Calculations on the Au2Bi/AlGaN2(10-10) metal-semiconductor junction with DFT-r2SCAN yield an interface energy E_int of 1.57 J/m2.